Computed values

| Compound | Symmetry | Method | Remark | Result |
|---|---|---|---|---|
| tetragonal RhPb2 | I4/mcm | r²SCAN | - | mean Rh Bader volume 18.8 Å³; mean Pb Bader volume 23.8 Å³ |
| cubic Ba2CdPoO6 | Fm-3m | r2SCAN shifted to the HSE06 gap | - | coefficient of direct absorption for 589 nm light 6.5 per μm; ideal PCE at 0.5 μm absorber thickness (direct transitions only) 16.4 % |
| trigonal ScTiBe2Si2 | P-3m1 | r²SCAN | - | distance between the nearest beryllium and silicon atoms 2.14 angstrom; distance between the nearest titanium and beryllium atoms 2.65 angstrom; distance between the nearest scandium and silicon atoms 2.81 angstrom |
| double perovskite Sr2FeSbO6 | P21/c | r2SCAN+U | - | average QTAIM charge of Sr 1.63 e; average QTAIM charge of Fe 1.97 e; average QTAIM charge of Sb 3.05 e; average QTAIM charge of O -1.38 e |
| monoclinic LiCaYS3 | C2/m | r2SCAN with spin–orbit coupling | - | valence-band spin splitting 0.00 meV; valence-band spin-splitting strength αv 0.00 eV Å; spin splitting of the conduction band 0.00 meV; SOC-induced spin-splitting parameter α (conduction band) 0.00 eV Å |
| monoclinic Sc2Rh2Ga3 | C2/m | r²SCAN | - | reflectivity at 450 nm 45 %; reflectivity at 550 nm 45 %; reflectivity at 633 nm 51 %; reflectivity at 650 nm 53 % |
| tetragonal La2Ir4GeSb3 | P-4m2 | r²SCAN | metallic, and in good metals electrons carry most of the heat | Pugh ratio (K/G) 3.22; longitudinal sound velocity vL 4.22 km s⁻¹; shear wave velocity 1.98 km s⁻¹; vm 2.22 km s⁻¹; T_Debye 240 K; minimum lattice contribution to the thermal conductivity 0.60 W/(m·K) |
| orthorhombic Zr2TaRh3 | Immm | r²SCAN | - | Fermi-level DOS including spin-orbit effects 0.41 per eV per atom; cohesive energy Ec including the spin-orbit interaction 6.50 eV atom⁻¹ |
| monoclinic LaPrBr5 | P21/m | r2SCAN+rVV10 | - | atomic volume 31 A^3/atom |
| tetragonal SrPdGe2Si | I4mm | r²SCAN | - | ε′(633 nm) -2.2; ε″(633 nm) 13 |
| cubic Ti2MnCu | Fm-3m | r²SCAN | - | reflectivity at 450 nm 53 %; reflectivity at 550 nm 51 %; reflectivity at 633 nm 55 %; reflectivity at 650 nm 56 % |
| tetragonal Hf2Ni2Sb | P4/mbm | r²SCAN | - | magnitude of the Ni quadrupole coupling constant 10.9 MHz; highest nuclear quadrupole resonance frequency of nickel 5.99 MHz; Vzz(Sb) -9.09 ×10²¹ V/m²; (Vxx − Vyy)/Vzz at the Sb site 0.00; magnitude of the Sb quadrupole coupling constant 119 MHz; highest nuclear quadrupole resonance frequency of antimony 35.8 MHz |